Zr4SiN3 (space group P2/m) by AM05 -> mean density of states in a window of roughly ±0.4 eV centred on EF 0.397 states/eV per atom
Ti2W2AlC3 (space group P3m1) by r2SCAN meta-GGA -> mean density of states in a window of roughly ±0.4 eV centred on EF 0.279 states/eV per atom
Ge3Si2C (space group P3m1), Al-on-Ge substitution (site 2 of 3), with 8.33% aluminum by GFN1-xTB (tight binding) -> mean density of states in a window of roughly ±0.4 eV centred on EF 0.226 states/eV per atom
HfZrNbS6 (space group P3m1) by DFT (PBEsol) -> mean density of states in a window of roughly ±0.4 eV centred on EF 0.271 states/eV per atom
Ca2Pd3Ge (space group R-3m) by r2SCAN meta-GGA -> mean density of states in a window of roughly ±0.4 eV centred on EF 0.334 states/eV per atom
GaTa4Se8 (space group F-43m), Nb-on-Ta substitution, with 6.25% niobium by DFT (PBEsol) (remark: doubtful: the cells may differ in a second way, such as a distortion that only some of them made, so their differences needn't come from the stated change) -> mean density of states in a window of roughly ±0.4 eV centred on EF 0.374 states/eV per atom
HfTiGa4 (space group I-4m2), neutral Ga-on-Ti antisite, 24-atom cell by DFT (PBE) -> mean density of states in a window of roughly ±0.4 eV centred on EF 0.411 states/eV per atom
SnSiGe2 (space group R3m), In-on-Sn substitution, 1/7 substitution by rev-vdW-DF2 -> mean density of states in a window of roughly ±0.4 eV centred on EF 0.135 states/eV per atom
MoSiAs (space group P4/nmm), Al-on-Si substitution, 1/8 substitution by DFT (PBE) -> mean density of states in a window of roughly ±0.4 eV centred on EF 0.528 states/eV per atom
Ni2Al5 (space group P6_3/mmc), Co-on-Ni substitution (9-fold site), 1/8 substitution by optB88-vdW -> mean density of states in a window of roughly ±0.4 eV centred on EF 0.345 states/eV per atom
AuAlGa (space group F-43m) by revPBE -> mean density of states in a window of roughly ±0.4 eV centred on EF 0.292 states/eV per atom
WN (space group P6_3mc) by DFT (PBE) -> mean density of states in a window of roughly ±0.4 eV centred on EF 0.660 states/eV per atom